Simulation summary

rev-vdW-DF2 gives the band of the antisymmetric C-H stretch of CH2 bonded to C and O (3 modes per cell) at the reacting site after the step O-H* + Hf(OEt)4 → O-Hf(OEt)3* + EtOH on α-cristobalite SiO2(101) surface with 4.9 single silanol groups per nm² (slab model with a cell area of 1.6 nm²) (remark: the product may have lower forms) a mean length of the bonds involved in the stretch of 1.107 Å.